Simulation summary

LiTaO₃ (lithium tantalate) (P4mm); r2SCAN shifted to the HSE06 gap; refractive index perpendicular to the c axis at 589 nm: 1.99; RI at 589 nm (along c): 2.02 [observed: LiTaO3 (R3c): refractive index 2.176 (single crystal, in the basal plane, n0); LiTaO3 (point group 3m, R3c): refractive index 2.18 (along c, 303 K)]
NaSr2AlAs3 (C2/m); r2SCAN+rVV10 shifted to the HSE06 gap; refractive index n along [010] at λ = 589 nm: 3.10; refractive index at 589 nm at 12° to the c axis: 3.12; n (λ = 589 nm, E at 28° to a): 3.46
Y4MnOSe6 (P63mc); r2SCAN shifted to the HSE06 gap; refractive index perpendicular to the c axis at 589 nm: 2.88; RI at 589 nm (along c): 2.95
(N₂H₆)Br₂·2H₂O (P2₁/c); r2SCAN+rVV10 shifted to the HSE06 gap; n (λ = 589 nm, E at 46° to a): 1.67; refractive index n along [010] at λ = 589 nm: 1.70; refractive index at 589 nm at 21° to the c axis: 1.72
Sr5Mn5O13 (P4/m); r2SCAN+U shifted to the HSE06 gap; refractive index perpendicular to the c axis at 589 nm: 3.14; RI at 589 nm (along c): 2.50
RbPbPrBr6 (P-31c); r2SCAN+rVV10 shifted to the HSE06 gap; refractive index perpendicular to the c axis at 589 nm: 1.93; RI at 589 nm (along c): 1.88
C₃H₈MgN₂O₆ (P2₁2₁2₁); r2SCAN+rVV10 shifted to the HSE06 gap; refractive index along the a axis at 589 nm: 1.51; refractive index n along [010] at λ = 589 nm: 1.52; RI at 589 nm (along c): 1.53
Ba₃GeSe₄ (Pm); r2SCAN+rVV10 shifted to the HSE06 gap; n (λ = 589 nm, E at 19° to a): 2.49; refractive index at 589 nm at 25° to the c axis: 2.73; refractive index n along [010] at λ = 589 nm: 3.57
SrVSbO₆ (P3̄1c); r2SCAN shifted to the HSE06 gap; refractive index perpendicular to the c axis at 589 nm: 2.25; RI at 589 nm (along c): 2.09
La₃AlCrSe₇ (P1); r2SCAN+rVV10 shifted to the HSE06 gap; refractive index along the a axis at 589 nm: 1.70; refractive index for 589 nm light polarised at an angle of 57° to the b-axis: 2.70; refractive index at 589 nm at 27° to the c axis: 2.71
Ag₂MnSnS₄ (I4̄); r2SCAN shifted to the HSE06 gap; refractive index perpendicular to the c axis at 589 nm: 2.84; RI at 589 nm (along c): 2.79
CH4EuNaO7P2 (P21/c); r2SCAN+rVV10 shifted to the HSE06 gap; n (λ = 589 nm, E at 24° to a): 1.68; refractive index at 589 nm at 24° to the c axis: 1.71; refractive index n along [010] at λ = 589 nm: 1.80
NaAuO₂ (sodium aurate) (Cmcm); r2SCAN shifted to the HSE06 gap; refractive index along the a axis at 589 nm: 1.75; refractive index n along [010] at λ = 589 nm: 2.19; RI at 589 nm (along c): 2.33
RbKCu₂F₈ (I4̄); r2SCAN shifted to the HSE06 gap; refractive index perpendicular to the c axis at 589 nm: 1.74; RI at 589 nm (along c): 1.40
La2Te5O13 (P-1); r2SCAN+rVV10 shifted to the HSE06 gap; refractive index at 589 nm at 44° to the c axis: 2.06; refractive index for 589 nm light polarised at an angle of 20° to the b-axis: 2.09; n (λ = 589 nm, E at 37° to a): 2.15
EuCN₂ (europium carbodiimide) (Pnma); r2SCAN shifted to the HSE06 gap; refractive index along the a axis at 589 nm: 2.18; refractive index n along [010] at λ = 589 nm: 2.09; RI at 589 nm (along c): 2.43